Computed values

We ran hybrid DFT (HSE06) on a defect pair of a missing In atom and Al substituting for Zn in InGaZnO<sub>4</sub> (IGZO) in P2/m (Ga and Zn ordered in rows, charge -1, spin 1/2, on the In site with 6 O at a mean 2.19 Å, about Cs symmetry, nucleus: In with 6 O at 2.15 to 2.22 Å, 3.83 Å from the atom with the most spin) (remark: the isotropic part lacks core polarization) and found that its ¹¹⁵In isotropic hyperfine constant is -2.22 MHz and its b(¹¹⁵In) (A∥ = a + 2b) is 0.39 MHz.
We ran hybrid DFT (HSE06) on Fe substituting for In in c-indium sesquioxide (charge +2, spin 3/2, on the In site with 6 O at a mean 2.18 Å, about S6 symmetry, nucleus: In with 6 O at 2.17 to 2.23 Å, 5.07 Å from the atom with the most spin, mean of 6 alike) (remark: the isotropic part lacks core polarization) and found that its ¹¹⁵In isotropic hyperfine constant is 1.20 MHz and its b(¹¹⁵In) (A∥ = a + 2b) is 0.13 MHz.
When In on Si's site next to In on Si's site in diamond cubic Si in Fd-3m (charge -1, spin 1/2, about D3d symmetry, nucleus: In with 3 Si at 2.51 Å and 1 In at 2.78 Å, part of the defect and with the most spin, mean of 2 alike) is calculated with hybrid DFT (HSE06) (remark: the isotropic part lacks core polarization), the ¹¹⁵In isotropic hyperfine constant is 60.8 MHz and the b(¹¹⁵In) (A∥ = a + 2b) is 137 MHz.